Formula	Space group	Case	Method	Remark	Result
Ta5Mo3	Pmm2	neutral Mo vacancy (next to 4 Mo and 4 Ta), 32-atom cell	DFT-HSE06	-	density of states N(E) averaged over approximately EF ± 0.4 eV 0.731 states/eV per atom
Ag	Fm-3m	Ge substituting for Ag, 1 in 27	BLYP	doubtful	density of states N(E) averaged over approximately EF ± 0.4 eV 0.274 states/eV per atom
Ga₂AgAu₄La	R-3m	Laᵢ⁰, 32-atom cell	SOGGA11	-	density of states N(E) averaged over approximately EF ± 0.4 eV 0.411 states/eV per atom
Sn₃Ag₁₂Mg	P4/mmm	Mg_Ag⁰ (site 2 of 5), 32-atom cell	r²SCAN-L	-	density of states N(E) averaged over approximately EF ± 0.4 eV 0.303 states/eV per atom
RhTi₂Sr₃O₉	P-3m1	-	v2-sregTM	-	density of states N(E) averaged over approximately EF ± 0.4 eV 0.249 states/eV per atom; spin polarization P close to the Fermi level -47.74 %; maximum local spin moment 0.556 μB
AuRhV₃	I4mm	-	DFT (LDA)	-	density of states N(E) averaged over approximately EF ± 0.4 eV 0.912 states/eV per atom
CuSrP	P6₃/mmc	As_P, 1 in 8	DFT-r2SCAN	-	density of states N(E) averaged over approximately EF ± 0.4 eV 0.117 states/eV per atom
A15 Mo₃Ge	-	Na_Mo, 1 in 24	r²SCAN+rVV10	-	density of states N(E) averaged over approximately EF ± 0.4 eV 0.485 states/eV per atom
hexagonal yttrium disilicide	-	-	TM	-	density of states N(E) averaged over approximately EF ± 0.4 eV 0.526 states/eV per atom
AlZn₇	C2/m	v_Zn⁰ (next to 12 Zn), 32-atom cell	optB88-vdW	-	density of states N(E) averaged over approximately EF ± 0.4 eV 0.324 states/eV per atom
InCuMg₄	C2/c	Sn_Mg (13-fold site), 1 in 16	r²SCAN+rVV10	-	density of states N(E) averaged over approximately EF ± 0.4 eV 0.357 states/eV per atom
Mg2Sc2Ir4B	I4/mmm	Sn substituting for Mg, 1 in 8	r²SCAN+D3(BJ)	-	density of states N(E) averaged over approximately EF ± 0.4 eV 0.271 states/eV per atom